a parallel bilayer of GaSe-type AlSe on HfSe2 sliding from AbC AbbA to AbC BccB stacking (sites lettered from the bottom, anions in capitals, strained to a common lattice) was studied in LDA (remark: not checked against measurements), where its peak interlayer shear stress (out of AbC AbbA stacking) equals 451 MPa.
Within rev-vdW-DF2, a bilayer of α-In2Se3-type In2Te3 (fourfold side down) on α-In2Se3-type In2Te3 (fourfold side up) sliding from AcBbA BaAcB to AcBbA CbBaC stacking (sites lettered from the bottom, anions in capitals) (remark: not checked against measurements; rough, as the fitted sliding curve is poor; sensitive to the choice of valence shells) is found to have a peak interlayer shear stress (out of AcBbA CbBaC stacking) of 405 MPa.
Within rev-vdW-DF2, an antiparallel PtS2 bilayer undergoing an interlayer translation from the AbC AcB to the AbC BaC registry (at +4% biaxial strain, sites lettered from the bottom, anions in capitals) (remark: not checked against measurements) is found to have an interlayer shear strength of 587 MPa.
a parallel bilayer of CdI2-type ZnCl2 on GaS sliding from AbbA BcA to AbbA CaB stacking (sites lettered from the bottom, anions in capitals, strained to a common lattice) was studied in LDA (remark: not checked against measurements), where its peak interlayer shear stress (out of AbbA BcA stacking) equals 242 MPa.
Ga2S3 bilayer (α-In2Se3 type) with the upper layer fourfold side up on the lower layer fourfold side down, sliding from AbBcA BaCcB to AbBcA CbAaC (sites lettered from the bottom, anions in capitals) was studied in optB86b-vdW (remark: not checked against measurements), where its interlayer shear strength equals 337 MPa.
the AbBcBbA BcCaCcB → AbBcBbA CaAbAaC interlayer slide in parallel bilayer WSi2N4 (at +4% biaxial strain, sites lettered from the bottom, anions in capitals) was studied in r²SCAN+rVV10 (remark: not checked against measurements), where its interlayer shear strength equals 640 MPa, its monolayer 2D elastic constant C11 equals 461.5 N/m and its monolayer 2D elastic constant C12 equals 96.3 N/m.
Within LDA, a bilayer of HfSSe (S-Hf-Se from the bottom) on GaSe sliding from AbbA BcA to AbbA CaB stacking (sites lettered from the bottom, anions in capitals, strained to a common lattice) (remark: not checked against measurements) is found to have a peak interlayer shear stress (out of AbbA BcA stacking) of 382 MPa.
a bilayer of GaSe-type GaInS2 (S-In-Ga-S from the bottom) on GaSe sliding from AbbA BaaB to AbbA CbbC stacking (sites lettered from the bottom, anions in capitals, strained to a common lattice) was studied in LDA (remark: not checked against measurements), where its peak interlayer shear stress (out of AbbA BaaB stacking) equals 286 MPa.